Simulation summary

Li on Ga's site in luzonite Ga3AlAs4 (space group P-43m) (an ordered alloy, with the pure elements as reservoirs) was studied in HSE06 (remark: not checked against measurements), where its defect formation enthalpy with the Fermi energy at midgap equals 0.89 eV, its defect charge state q (EF at midgap) equals -2 e, its formation energy E_f of the defect with charge 0 for a Fermi level at the top of the valence band equals 1.90 eV, its formation energy E_f of the defect with charge -1 for a Fermi level at the top of the valence band equals 2.05 eV and its formation energy E_f of the defect with charge -2 for a Fermi level at the top of the valence band equals 2.56 eV.
Within HISS, interstitial H near the interface of Al2O3 on cation-terminated In0.5Ga0.5As(001) (0.1 Å into the amorphous Al2O3 from interface 1, the upper cation-terminated (001) face of In0.5Ga0.5As against Al2O3, bonded to 1 O at charge +1, bonded to 1 O at charge -1) (remark: one site in one model; the H stays a proton, with its electrons on the stack's own atoms; the same calculation in HSE06 missed its lab check) is found to have an effective correlation energy U_eff at charge state 0 of -0.40 eV.
Within DD-PBE0 on HSE06 geometries, the O–Zr complex (O_i–Zr_Hf) in monoclinic hafnium(IV) oxide (space group P2_1/c, monoclinic) (charge -1, spin 1/2, about C1 symmetry, nucleus: Hf with 8 O at 2.06 to 2.31 Å, 2.1 Å from the atom with the most spin) (remark: this charge is never the stable one; the isotropic part lacks core polarization) is found to have a ¹⁷⁷Hf isotropic hyperfine parameter a_iso of -25.8 MHz and a ¹⁷⁷Hf anisotropic hyperfine parameter b (A∥ = a + 2b) of -0.58 MHz.
Within r2SCAN, the recoil ejection of H from the surface of (111) face of silicon with every top atom singly terminated by hydrogen and a subsequent HF loading of 0.9 nm⁻² (H atom 0.69 Å below the topmost atom, with 1 H-Si bond to the surface, recoil along the outward surface normal, 1.15 nm² cell, 0 K) is found to have a H–Si internuclear separation for the bond holding it to the surface before the recoil is applied of 1.50 Å and an atoms-in-molecules (AIM) charge on the kicked H before the impulse of -0.60 e.